First-principles data

Ruddlesden-Popper ZrBa2O4, iridium incorporated on the zirconium sublattice (Ir_{Zr}), 1 out of 5 by r²SCAN+D3(BJ)-ATM -> substitution energy 8.5 eV
Cs4KH5, (11-20) film, about 9 Å thick (on the ordered crystal's own axes), with Rb for the outermost Cs by DFT (PBEsol) -> height between the outermost atoms 6.369 Å, distance from a replaced site to the nearest atom of the rest of the film 2.793 Å
AuPd2RhBa6 (No. 146), manganese incorporated on the rhodium sublattice (Mn_{Rh}), 1 out of 4 by DFT (r2SCAN) -> substitution energy 1.6 eV
BiSn5Y8 (No. 82), neutral yttrium vacancy (V_{Y}) (site 1 of 2), 28 atoms/cell by r²SCAN+SOC -> density of states within about 0.4 eV of the Fermi level 0.347 states/eV per atom
RuMoGe (No. 187) by MACE-MPA-0 (machine-learned potential) (remark: without LO-TO splitting) -> highest zone-center phonon 247 cm⁻¹
cristobalite-type GeO2 (No. 92), (001) face, film thickness 7.2 Å by DFT (r2SCAN) -> mean distance to the nearest neighbour 1.710 Å, distance between the film's outermost nuclei 6.353 Å, shortest distance between two atoms 1.628 Å
YLu2AlLa12O4 (Pmm2) by r²SCAN+D3(BJ) -> volume 27 Å³ per atom
Ga3SiCN3 (No. 6), neutral nitrogen antisite on the gallium site (N_{Ga}) (site 1 of 3), 32 atoms/cell by DFT (r2SCAN) -> net spin moment of the cell 2 μB, largest spin moment on one atom 0.696 μB
Al3Fe4Si (No. 123) by DFT (r2SCAN) (remark: doubtful: it includes the strain energy of another functional's geometry) -> formation energy -0.2 eV per atom
SnIn2Au4Sb (No. 139), (100) face, film thickness 11.2 Å by DFT (r2SCAN) -> surface energy 0.5 J/m²
Ti5In3 (Cmmm), neutral In interstitial, 32-atom cell, In-rich by DFT (PBEsol) -> formation energy 3.2 eV
CoCaLiH6, (110) film, thickness ≈ 9 Å, Br substituted for the outermost H by DFT (PBEsol) -> density of states within about 0.2 eV of the Fermi level 0.158 states/eV per atom